Simulation summary

When H-covered Ir(111) at a coverage of 3.9 H atoms/nm², starting from the clean surface (0.76 nm² cell) is calculated with r2SCAN+rVV10 (remark: from a provisional projection), the ICOHP_avg,before of retained Ir–Ir back bonds for surface Ir that ends up bonded to 1 added H is -1.53 eV and the bond-averaged ICOHP for intact back bonds from surface Ir with 1 added H to neighboring Ir, after modification is -1.41 eV.